Simulation summary

## HF with TFA additive at 230 °C, 1000 Pa
B3LYP-D3(BJ) results
remark: the pressure is the additive's, beside 1,000 Pa of HF
helper-assisted transition-state energy on nitride: -0.45 eV
E<sub>TS</sub> (additive-assisted, on oxide): 0.26 eV